Computed values

1. InB2N2As (space group Cm): PET-OMAD-S (machine-learned potential) formation energy -0.08 eV/atom
2. HfTiSi4 (space group Amm2), -3.6% biaxial strain in the (010) plane, other dimensions held: DFT (PBE) (remark: doubtful) strain energy 41.68 meV per atom
3. WMoS2Se2 (space group P3m1), at 0.5 GPa: PBE+D3(BJ) electron effective mass m* 0.54 mₑ
4. MnCdCl₄ (manganese cadmium chloride), freestanding sheet, on the lattice of MgCdCl4: LDA+U magnetization M 0.83 μB per atom
5. CdZnTe₂ (cadmium zinc telluride) (space group P4̄m2, tetragonal), +0.8% uniaxial strain along [001]: MS2 electron effective mass m* 0.09 mₑ
6. TaZrS₄ (tantalum zirconium sulfide) (space group P2/m, monoclinic): rev-vdW-DF2 near-Fermi-level density of states (DOS, window half-width ≈ 0.2 eV) 0.350 states/eV per atom
7. CaC2-type BaO₂, -0.8% biaxial strain in the (100) plane: PBE0@PBE theoretical band gap E_g 4.62 eV
8. GeS, freestanding sheet: LAK VBM depth below vacuum 4.99 eV
9. KLaSn₂Se₆ (potassium lanthanum tin selenide) (space group P4/mmm, tetragonal): DFT (r2SCAN) (remark: doubtful) near-Fermi-level density of states (DOS, window half-width ≈ 0.2 eV) 0.250 states/eV per atom
10. ZnSnPAs (space group I2₁2₁2₁, orthorhombic), -2% biaxial strain in the (001) plane: PET-MAD-S 1.6 (machine-learned potential) strain energy 5.431 meV per atom, average in-plane stress (σ_xx + σ_yy)/2 (tensile > 0) -1.902 GPa
11. SnSiGe₂ (space group R3m, rhombohedral): DFT (LDA) near-Fermi-level density of states (DOS, window half-width ≈ 0.2 eV) 0.032 states/eV per atom
12. CuCd₅O₆ (copper cadmium oxide) (space group P31m, trigonal): PBE+U (remark: doubtful) near-Fermi-level density of states (DOS, window half-width ≈ 0.4 eV) 0.028 states/eV per atom, spin polarization around the Fermi energy -26.45 %